When Sn2Bi2Te2S3 (Cm, no. 8) is calculated with DFT-PBEsol (remark: doubtful: the cell and its end members may not have kept one structure), the energy of mixing from Sn2Bi2Te5 and Sn2Bi2S5 in the Cm structure is 38.03 meV/atom.